DFT results

Compound & Symmetry & experimental value & Theory & Result \\
\hline
tetragonal HfZrSr₂O₆ & P4/mmm, #123 & - & PBEsol & density 6.445 g/cm³; mean distance to the nearest neighbour 2.224 Å; lattice constant a 4.115 Å; lattice constant c 8.232 Å; mean distance from the Hf site to its 6 nearest neighbours 2.054 Å \\
hexagonal Pb₄Li₉ & P6₃/mmc, #194 & - & PBE & density 5.554 g/cm³; mean distance to the nearest neighbour 2.866 Å; lattice constant a 4.829 Å; lattice constant c 26.39 Å; mean distance from the Pb site to its first shell of neighbours 3.114 Å \\
cubic zirconium mononitride & - & density 7.09 g/cm³ (cubic, 298 K), a = 4.577 Å (fcc) & PBEsol & density 7.449 g/cm³; mean distance to the nearest neighbour 2.272 Å; lattice constant a 4.544 Å; mean distance from the Zr site to its 6 nearest neighbours 2.272 Å \\
CdHg4Se5 & I-4m2 & - & PBE & density 7.100 g/cm³; mean distance to the nearest neighbour 2.707 Å; lattice constant a 4.432 Å; lattice constant c 31.19 Å; mean distance from the Se site to its 4 nearest neighbours 2.710 Å \\
cubic Pt₂Y & Fd3̄m, #227 & a = 7.59 Å (C15) & PBE & density 14.00 g/cm³; mean distance to the nearest neighbour 2.875 Å; lattice constant a 7.689 Å; mean distance from the Y site to its 16 nearest neighbours 3.223 Å \\
FeRhGe & P-62m & - & PBEsol & density 9.344 g/cm³; mean distance to the nearest neighbour 2.459 Å; lattice constant a 6.437 Å; lattice constant c 3.437 Å; mean distance from the Fe site to its 11 nearest neighbours 2.720 Å \\
CaCu5-type Cu₅La & P6/mmm, #191 & a = 5.186, c = 4.11 Å (D2d) & PBEsol & density 8.290 g/cm³; mean distance to the nearest neighbour 2.581 Å; lattice constant a 5.099 Å; lattice constant c 4.063 Å; mean distance from the Cu site to its first shell of neighbours 2.522 Å \\
trigonal In₂YSc₃B₃N₉ & P31m, #157 & - & PBEsol & density 5.101 g/cm³; mean distance to the nearest neighbour 1.822 Å; lattice constant a 5.494 Å; lattice constant c 7.621 Å; mean distance from the B site to its 6 nearest neighbours 2.174 Å \\